{"compound": "ilmenite-type LiNbO3", "system": "+0.5% equibiaxial strain in (0001)", "expt.": "unstrained LiNbO3 (R3c): static permittivity 28 (single crystal, along polar axis)", "method": "DFT-PBEsol", "total (electronic + ionic) dielectric constant": 23.0}
{"compound": "Be2SnGeP2As2", "space_group": "C2", "method": "DFT-PBEsol", "remark": "doubtful", "total (electronic + ionic) dielectric constant": 13.8}
{"compound": "MgCd2Se2Te", "space_group": "Imm2", "method": "DFT-PBEsol", "remark": "doubtful", "total (electronic + ionic) dielectric constant": 9.9}
{"compound": "B3 BeS", "method": "AM05", "total (electronic + ionic) dielectric constant": 7.3}
{"compound": "TiSi4C5", "space_group": "P3m1", "method": "DFT-PBEsol", "remark": "doubtful", "total (electronic + ionic) dielectric constant": 14.8}
{"compound": "CaCdOSe", "space_group": "P63mc", "method": "r2SCAN+D4", "total (electronic + ionic) dielectric constant": 11.4}
{"compound": "Al5C3N", "space_group": "P63mc", "system": "+0.5% uniaxial deformation along [11-20]", "method": "DFT-r2SCAN", "total (electronic + ionic) dielectric constant": 14.1}
{"compound": "Mg4ZnCdS6", "space_group": "C2/m", "method": "DFT-PBEsol", "total (electronic + ionic) dielectric constant": 23.8}
{"compound": "LiGe2H3O5", "space_group": "P1", "method": "DFT-r2SCAN", "total (electronic + ionic) dielectric constant": 7.4}
{"compound": "Rb2In2SiGe3O12", "space_group": "P1", "method": "DFT-r2SCAN", "total (electronic + ionic) dielectric constant": 7.8}
{"compound": "SbSAt", "space_group": "P21/m", "method": "DFT-PBEsol", "remark": "doubtful", "total (electronic + ionic) dielectric constant": 37.9}
{"compound": "two-layer pseudowollastonite (CaSiO3)", "space_group": "C2/c", "system": "(001)-plane biaxial strain: +2%, cell clamped out of plane", "expt.": "unstrained CaSiO3 (α, C2/c): static permittivity 6.82 (ceramic, microwave frequency)", "method": "DFT-PBEsol", "total (electronic + ionic) dielectric constant": 12.2}
{"compound": "CsSiH2", "space_group": "C2", "method": "DFT-PBEsol", "total (electronic + ionic) dielectric constant": 5.9}
{"compound": "Rb2HfBr6", "space_group": "I4/m", "method": "DFT-PBEsol", "total (electronic + ionic) dielectric constant": 8.6}
{"compound": "Sc2O2S", "space_group": "P-3m1", "method": "DFT-PBEsol", "total (electronic + ionic) dielectric constant": 18.3}
{"compound": "BaSr2CaTe4", "space_group": "P2/m", "system": "+1% biaxial strain in the (100) plane", "method": "DFT-PBEsol", "total (electronic + ionic) dielectric constant": 13.2}
{"compound": "CdBi2HfO6", "space_group": "R3", "method": "r2SCAN+D3(BJ)-ATM", "total (electronic + ionic) dielectric constant": 35.4}
{"compound": "LuBiO3", "space_group": "R3c", "method": "DFT-r2SCAN", "total (electronic + ionic) dielectric constant": 26.9}
{"compound": "CsKPb2O3", "space_group": "C2", "method": "DFT-PBEsol", "total (electronic + ionic) dielectric constant": 10.7}
{"compound": "CaCdAsH", "space_group": "P63mc", "system": "+1% uniaxial strain along [11-20]", "method": "DFT-r2SCAN", "total (electronic + ionic) dielectric constant": 16.0}
{"compound": "KYTe2", "space_group": "P-3m1", "method": "DFT-PBEsol", "total (electronic + ionic) dielectric constant": 13.6}
{"compound": "Y2InAlS6", "space_group": "R3", "method": "DFT-PBEsol", "total (electronic + ionic) dielectric constant": 18.6}
{"compound": "Ba2Ag5LaSe5S", "space_group": "Cm", "system": "-1% equibiaxial strain in (010)", "method": "DFT-PBEsol", "total (electronic + ionic) dielectric constant": 15.8}
{"compound": "Zn3CdO2S2", "space_group": "C2", "system": "(001)-plane biaxial strain: +3%, cell clamped out of plane", "method": "DFT-PBEsol", "remark": "doubtful", "total (electronic + ionic) dielectric constant": 12.5}